According to rVV10, MgMnCl2Br2 (space group C2/m, #12) has a formation enthalpy of -1.53 eV atom⁻¹.
At the LDA level, C (space group R-3m, #166) ((0001) plane strained biaxially by +1.6%, remaining dimensions unchanged) shows a ΔE vs. the undeformed cell of 17.15 meV/atom and a ⟨σ_∥⟩ (tension positive) of 18.70 GPa.
At the HSE06@PBE level, Na2SrSnO4 (space group P-6m2) (+0.8% uniaxial strain along [0001]) shows a calculated direct gap E_g,dir of 2.478 eV.
At the HSE06@PBE level, CaKCO3F (space group P-6m2, #187) (+2% biaxial strain parallel to (0001)) shows a calculated direct gap E_g,dir of 6.125 eV.